DFT results

Calculations on MnNiCuTe₃ (P2₁/m, #11) with r²SCAN+rVV10 yield an ωp of 2.50 eV, a Fermi-surface rms average of vF of 3.61 ×10⁵ m/s, a resistivity–mean free path product (ρλ) of 31.1 ×10⁻¹⁶ Ω m², a lowest plasma frequency ωp of 1.49 eV, a maximum Drude plasma frequency of 3.44 eV and a figure of merit ρλ along the optimal transport axis of 18.0 ×10⁻¹⁶ Ω m².
Calculations on CuPt₆Fe₅ (Cmmm, #65) with r2SCAN yield an ωp of 5.48 eV, a Fermi-surface rms average of vF of 5.96 ×10⁵ m/s, a resistivity–mean free path product (ρλ) of 13.1 ×10⁻¹⁶ Ω m², a lowest plasma frequency ωp of 5.34 eV, a maximum Drude plasma frequency of 5.67 eV and a figure of merit ρλ along the optimal transport axis of 11.7 ×10⁻¹⁶ Ω m².
With r²SCAN+rVV10, we obtain for BaZnAs (C2/m) an ωp of 0.46 eV, a Fermi-surface rms average of vF of 2.18 ×10⁵ m/s, a resistivity–mean free path product (ρλ) of 550 ×10⁻¹⁶ Ω m², a lowest plasma frequency ωp of 0.30 eV, a maximum Drude plasma frequency of 0.58 eV and a figure of merit ρλ along the optimal transport axis of 377 ×10⁻¹⁶ Ω m².
With r2SCAN, we obtain for Ga₂CrTi₃C₂ (P3m1, #156) an ωp of 2.36 eV, a Fermi-surface rms average of vF of 2.90 ×10⁵ m/s, a resistivity–mean free path product (ρλ) of 28.7 ×10⁻¹⁶ Ω m², a lowest plasma frequency ωp of 1.11 eV, a maximum Drude plasma frequency of 2.78 eV and a figure of merit ρλ along the optimal transport axis of 21.1 ×10⁻¹⁶ Ω m².
With r²SCAN+rVV10, we obtain for YbS2Cl2 (P-1) an ωp of 1.90 eV, a Fermi-surface rms average of vF of 1.54 ×10⁵ m/s, a resistivity–mean free path product (ρλ) of 55.9 ×10⁻¹⁶ Ω m², a lowest plasma frequency ωp of 0.11 eV, a maximum Drude plasma frequency of 3.29 eV and a figure of merit ρλ along the optimal transport axis of 19.7 ×10⁻¹⁶ Ω m².
Calculations on Y₆SiSe₂S₃ (C2/m, #12) with r2SCAN yield an ωp of 4.16 eV, a Fermi-surface rms average of vF of 6.48 ×10⁵ m/s, a resistivity–mean free path product (ρλ) of 19.5 ×10⁻¹⁶ Ω m², a lowest plasma frequency ωp of 3.89 eV, a maximum Drude plasma frequency of 4.55 eV and a figure of merit ρλ along the optimal transport axis of 16.9 ×10⁻¹⁶ Ω m².
Calculations on ZnPd₂Ni (I4/mmm, #139) with r2SCAN yield an ωp of 5.47 eV, a Fermi-surface rms average of vF of 3.96 ×10⁵ m/s, a resistivity–mean free path product (ρλ) of 10.3 ×10⁻¹⁶ Ω m², a lowest plasma frequency ωp of 5.16 eV, a maximum Drude plasma frequency of 6.04 eV and a figure of merit ρλ along the optimal transport axis of 10.2 ×10⁻¹⁶ Ω m².
With r2SCAN, we obtain for dichromium carbide (Pbcn, #60) an ωp of 2.00 eV, a Fermi-surface rms average of vF of 1.76 ×10⁵ m/s, a resistivity–mean free path product (ρλ) of 23.4 ×10⁻¹⁶ Ω m², a lowest plasma frequency ωp of 1.65 eV, a maximum Drude plasma frequency of 2.20 eV and a figure of merit ρλ along the optimal transport axis of 18.6 ×10⁻¹⁶ Ω m².
With r2SCAN, we obtain for RhY₅Se₄ (I4/mmm, #139) an ωp of 3.36 eV, a Fermi-surface rms average of vF of 5.10 ×10⁵ m/s, a resistivity–mean free path product (ρλ) of 24.2 ×10⁻¹⁶ Ω m², a lowest plasma frequency ωp of 1.53 eV, a maximum Drude plasma frequency of 3.97 eV and a figure of merit ρλ along the optimal transport axis of 18.1 ×10⁻¹⁶ Ω m².
Calculations on Ca2Pt4Ge3Sb (P-4m2) with r2SCAN yield an ωp of 4.58 eV, a Fermi-surface rms average of vF of 6.39 ×10⁵ m/s, a resistivity–mean free path product (ρλ) of 15.4 ×10⁻¹⁶ Ω m², a lowest plasma frequency ωp of 2.00 eV, a maximum Drude plasma frequency of 5.42 eV and a figure of merit ρλ along the optimal transport axis of 11.0 ×10⁻¹⁶ Ω m².
With r2SCAN, we obtain for AlTiPt₂ (Pmmn, #59) an ωp of 3.69 eV, a Fermi-surface rms average of vF of 3.60 ×10⁵ m/s, a resistivity–mean free path product (ρλ) of 14.2 ×10⁻¹⁶ Ω m², a lowest plasma frequency ωp of 2.83 eV, a maximum Drude plasma frequency of 4.38 eV and a figure of merit ρλ along the optimal transport axis of 10.7 ×10⁻¹⁶ Ω m².
Calculations on HfTi3P4 (P3m1) with r2SCAN yield an ωp of 2.80 eV, a Fermi-surface rms average of vF of 3.59 ×10⁵ m/s, a resistivity–mean free path product (ρλ) of 24.2 ×10⁻¹⁶ Ω m², a lowest plasma frequency ωp of 2.06 eV, a maximum Drude plasma frequency of 3.11 eV and a figure of merit ρλ along the optimal transport axis of 20.8 ×10⁻¹⁶ Ω m².
With r2SCAN, we obtain for GaZn₂CuSc₄ (R3̄m, #166) an ωp of 3.91 eV, a Fermi-surface rms average of vF of 4.01 ×10⁵ m/s, a resistivity–mean free path product (ρλ) of 13.7 ×10⁻¹⁶ Ω m², a lowest plasma frequency ωp of 3.89 eV, a maximum Drude plasma frequency of 3.94 eV and a figure of merit ρλ along the optimal transport axis of 13.6 ×10⁻¹⁶ Ω m².
Calculations on IrNi₂Sb₆ (P3̄1m, #162) with r2SCAN yield an ωp of 3.11 eV, a Fermi-surface rms average of vF of 5.16 ×10⁵ m/s, a resistivity–mean free path product (ρλ) of 28.9 ×10⁻¹⁶ Ω m², a lowest plasma frequency ωp of 2.50 eV, a maximum Drude plasma frequency of 4.05 eV and a figure of merit ρλ along the optimal transport axis of 18.9 ×10⁻¹⁶ Ω m².
Calculations on GeTaSe₄ (C2/m, #12) with r²SCAN+rVV10 yield an ωp of 2.98 eV, a Fermi-surface rms average of vF of 4.88 ×10⁵ m/s, a resistivity–mean free path product (ρλ) of 29.3 ×10⁻¹⁶ Ω m², a lowest plasma frequency ωp of 1.29 eV, a maximum Drude plasma frequency of 3.69 eV and a figure of merit ρλ along the optimal transport axis of 17.5 ×10⁻¹⁶ Ω m².
Calculations on YCu4Ga8 (I4/mmm) with r2SCAN yield an ωp of 5.47 eV, a Fermi-surface rms average of vF of 7.92 ×10⁵ m/s, a resistivity–mean free path product (ρλ) of 13.8 ×10⁻¹⁶ Ω m², a lowest plasma frequency ωp of 5.41 eV, a maximum Drude plasma frequency of 5.59 eV and a figure of merit ρλ along the optimal transport axis of 13.1 ×10⁻¹⁶ Ω m².
With r2SCAN, we obtain for CaZr4Ru5 (P4/mmm) an ωp of 4.69 eV, a Fermi-surface rms average of vF of 6.86 ×10⁵ m/s, a resistivity–mean free path product (ρλ) of 15.8 ×10⁻¹⁶ Ω m², a lowest plasma frequency ωp of 3.53 eV, a maximum Drude plasma frequency of 5.17 eV and a figure of merit ρλ along the optimal transport axis of 13.3 ×10⁻¹⁶ Ω m².
Calculations on Cu8Si (I4/mmm) with r2SCAN yield an ωp of 7.30 eV, a Fermi-surface rms average of vF of 9.10 ×10⁵ m/s, a resistivity–mean free path product (ρλ) of 8.71 ×10⁻¹⁶ Ω m², a lowest plasma frequency ωp of 7.12 eV, a maximum Drude plasma frequency of 7.63 eV and a figure of merit ρλ along the optimal transport axis of 7.86 ×10⁻¹⁶ Ω m².
With r2SCAN, we obtain for IrLaGe₂ (Cmcm, #63) an ωp of 4.55 eV, a Fermi-surface rms average of vF of 6.14 ×10⁵ m/s, a resistivity–mean free path product (ρλ) of 15.3 ×10⁻¹⁶ Ω m², a lowest plasma frequency ωp of 2.35 eV, a maximum Drude plasma frequency of 5.60 eV and a figure of merit ρλ along the optimal transport axis of 10.2 ×10⁻¹⁶ Ω m².
Calculations on Mn2FeO5 (Cmcm) with r²SCAN+U yield an ωp of 2.19 eV, a Fermi-surface rms average of vF of 4.01 ×10⁵ m/s, a resistivity–mean free path product (ρλ) of 42.8 ×10⁻¹⁶ Ω m², a lowest plasma frequency ωp of 0.45 eV, a maximum Drude plasma frequency of 3.70 eV and a figure of merit ρλ along the optimal transport axis of 15.1 ×10⁻¹⁶ Ω m².
With r2SCAN, we obtain for Y3Pt8In (R3m) an ωp of 3.05 eV, a Fermi-surface rms average of vF of 3.00 ×10⁵ m/s, a resistivity–mean free path product (ρλ) of 17.3 ×10⁻¹⁶ Ω m², a lowest plasma frequency ωp of 2.91 eV, a maximum Drude plasma frequency of 3.12 eV and a figure of merit ρλ along the optimal transport axis of 16.2 ×10⁻¹⁶ Ω m².
Calculations on SnY₆Te₅ (C2/m, #12) with r²SCAN+rVV10 yield an ωp of 4.25 eV, a Fermi-surface rms average of vF of 6.57 ×10⁵ m/s, a resistivity–mean free path product (ρλ) of 18.8 ×10⁻¹⁶ Ω m², a lowest plasma frequency ωp of 3.98 eV, a maximum Drude plasma frequency of 4.41 eV and a figure of merit ρλ along the optimal transport axis of 17.4 ×10⁻¹⁶ Ω m².
Calculations on MgMoSn4 (I4/mcm) with r2SCAN yield an ωp of 3.03 eV, a Fermi-surface rms average of vF of 3.25 ×10⁵ m/s, a resistivity–mean free path product (ρλ) of 19.2 ×10⁻¹⁶ Ω m², a lowest plasma frequency ωp of 2.57 eV, a maximum Drude plasma frequency of 3.79 eV and a figure of merit ρλ along the optimal transport axis of 12.5 ×10⁻¹⁶ Ω m².
Calculations on GaAgY (Imm2, #44) with r2SCAN yield an ωp of 3.46 eV, a Fermi-surface rms average of vF of 5.08 ×10⁵ m/s, a resistivity–mean free path product (ρλ) of 22.2 ×10⁻¹⁶ Ω m², a lowest plasma frequency ωp of 3.04 eV, a maximum Drude plasma frequency of 3.66 eV and a figure of merit ρλ along the optimal transport axis of 17.1 ×10⁻¹⁶ Ω m².